Crystal; Symmetry; System; Theory; Remark; Result
corundum (aluminum oxide); -; Nb_Al, spin-3/2 center with charge -1 and roughly C3 symmetry; PBEsol on HSE06 geometries; -; "N↑ − N↓ summed over all Al atoms 0.14 electrons; N↑ − N↓ summed over all Nb atoms 2.09 electrons; N↑ − N↓ summed over all O atoms 0.76 electrons"
hexagonal lanthana; P-3m1, trigonal; O_i–Si_La, charge 0, spin 1/2, about C1 symmetry, nucleus: O with 4 La at 2.31 to 2.54 Å, part of the defect, 5.75 Å from the atom with the most spin; DFT-HSE06; this charge is never the stable one; "¹⁷O principal hyperfine coupling constant (smallest in magnitude) 0.05 MHz; oxygen-17 hyperfine interaction tensor eigenvalue with the middle absolute value 0.08 MHz; largest-magnitude principal value of the ¹⁷O hyperfine tensor -0.14 MHz; core-polarization contribution to the ¹⁷O isotropic hyperfine coupling constant 0.01 MHz"